Calculated properties

* Ru2Rh3Co3 (P3m1): r2SCAN DOS near EF (about ±0.4 eV) 0.998 states/eV per atom, spin polarization ratio near the Fermi energy -30.00 %, maximum local spin moment 2.091 μ_B
* Hg-1223 (HgBa2Ca2Cu3O8), neutral Cu vacancy defect (VCu) (site 2 of 2), simulation box of 32 atoms: PBE (remark: doubtful) DOS near EF (about ±0.4 eV) 0.266 states/eV per atom
* LiTi3S6 (P-3m1), Sn incorporated on the Ti sublattice (SnTi) (site 2 of 2), substituted fraction x = 1/9: GFN1-xTB (tight binding) (remark: doubtful: it relaxed to a cell whose proportions differ from the given one's by over 8%) DOS near EF (about ±0.4 eV) 0.733 states/eV per atom
* ordered Cs0.5Rb0.5SbO3 (Fm-3m), Sr incorporated on the Rb sublattice (SrRb), substituted fraction x = 1/4: LDA DOS near EF (about ±0.4 eV) 0.087 states/eV per atom
* NbO (Pm-3m), Sb incorporated on the Nb sublattice (SbNb), doped with 16.7% antimony: PBEsol DOS near EF (about ±0.4 eV) 0.382 states/eV per atom
* Ga2AlN2P (P3m1): PBE+D3(BJ) DOS near EF (about ±0.4 eV) 0.068 states/eV per atom
* bcc In, Cd at a substitutional site (CdIn), substituted fraction x = 1/32: PBE (remark: doubtful) DOS near EF (about ±0.4 eV) 0.506 states/eV per atom
* Ge2Si3C3Sn2 (R3m): PBE DOS near EF (about ±0.4 eV) 0.106 states/eV per atom
* C15 NbCo2, neutral antisite Nb on the Co sublattice (NbCo), simulation box of 24 atoms: LDA DOS near EF (about ±0.4 eV) 1.451 states/eV per atom, maximum local spin moment 0.003 μ_B
* FeNiSi4 (R-3m), neutral Si vacancy defect (VSi) (4-fold site), simulation box of 24 atoms: PBE DOS near EF (about ±0.4 eV) 0.511 states/eV per atom
* Cu2Al3 (P-3m1), Sn incorporated on the Al sublattice (SnAl) (11-fold site), doped with 16.7% tin: LDA DOS near EF (about ±0.4 eV) 0.335 states/eV per atom
* ordered Ta0.5Nb0.5As0.5P0.5 (Cm), Zr incorporated on the Nb sublattice (ZrNb) (next to 2 As and 4 P), ε_biaxial = -0.75%, strain plane (010) in the ordered-cell basis, Zr doping level 25%: revPBE (remark: doubtful) DOS near EF (about ±0.4 eV) 0.329 states/eV per atom
* ordered Zr0.5Ti0.5Si2 (F222): PBEsol DOS near EF (about ±0.4 eV) 0.350 states/eV per atom
* Ta4CN (P-3m1), S substituting for C, 1 in 4: SCAN DOS near EF (about ±0.4 eV) 0.399 states/eV per atom
* GaAlNP (R3m), Ge substituting for Al, 1 in 7: r2SCAN DOS near EF (about ±0.4 eV) 0.098 states/eV per atom
* ordered Hf0.25Zr0.5Ti0.25N (P2/m), Pb incorporated on the Zr sublattice (PbZr) (site 2 of 2), substituted fraction x = 1/8: PBEsol DOS near EF (about ±0.4 eV) 0.346 states/eV per atom
* Ti3CN2 (P-3m1): AM05 DOS near EF (about ±0.4 eV) 0.370 states/eV per atom
* SnPtS2Te2 (P2/m): r2SCAN+rVV10 DOS near EF (about ±0.4 eV) 0.236 states/eV per atom
* ordered Zr0.5Ti0.5SSe (P-3m1), neutral S vacancy defect (VS), simulation box of 24 atoms: PBE+D3(BJ) DOS near EF (about ±0.4 eV) 0.402 states/eV per atom
* SnGe5 (Imm2), As substituting for Ge (next to 2 Ge and 2 Sn), under +1.6% of biaxial strain in the (100) plane ({110} on the underlying cubic axes), 20% As: r2SCAN DOS near EF (about ±0.4 eV) 0.382 states/eV per atom
* Hf2AgCd (P4mm), neutral antisite Ag on the Hf sublattice (AgHf) (next to 4 Ag and 8 Hf), biaxial ε∥ = -1.5% on (001), 32 atoms/cell: PBE DOS near EF (about ±0.4 eV) 0.512 states/eV per atom
* ZrTaSnSe6 (P3m1): vdW-DF-cx (remark: doubtful) DOS near EF (about ±0.4 eV) 0.277 states/eV per atom
* ordered Sn0.5Si1.5GeC (P3m1), neutral Ge vacancy defect (VGe) (site 1 of 2), simulation box of 32 atoms: GFN1-xTB (tight binding) DOS near EF (about ±0.4 eV) 0.207 states/eV per atom
* rock salt TaC (Fm-3m): r2SCAN DOS near EF (about ±0.4 eV) 0.295 states/eV per atom
* stannite Cu2MnSnS4 (I-42m), Pd incorporated on the Cu sublattice (PdCu), doped with 25% palladium: r2SCAN DOS near EF (about ±0.4 eV) 0.252 states/eV per atom, spin polarization ratio near the Fermi energy 50.15 %, total spin magnetic moment of the cell 8.882 μ_B, maximum local spin moment 4.094 μ_B
* MgCuZn (Imma): PBE DOS near EF (about ±0.4 eV) 0.255 states/eV per atom
* cuprostibite (Cu2Sb), Co incorporated on the Cu sublattice (CoCu) (12-fold site), doped at 1 in 16, biaxially strained by -1.5% in the (001) plane: vdW-DF-cx DOS near EF (about ±0.4 eV) 0.368 states/eV per atom, spin polarization ratio near the Fermi energy -7.12 %
* LaPt5 (P6/mmm), Ba incorporated on the La sublattice (BaLa), doped with 25% barium: r2SCAN DOS near EF (about ±0.4 eV) 0.623 states/eV per atom
* delta-MoN (P63mc), neutral O interstitial, 32-atom cell: PBE DOS near EF (about ±0.4 eV) 0.424 states/eV per atom
* Ti2MoSi6 (C222), neutral O interstitial (O_i), simulation box of 36 atoms: optB88-vdW DOS near EF (about ±0.4 eV) 0.318 states/eV per atom
* Al3B5As8 (Cm): PBE+D3(BJ) DOS near EF (about ±0.4 eV) 0.090 states/eV per atom
* WV3S4Te4 (P3m1): rVV10 DOS near EF (about ±0.4 eV) 0.547 states/eV per atom, spin polarization ratio near the Fermi energy -24.89 %, maximum local spin moment 0.809 μ_B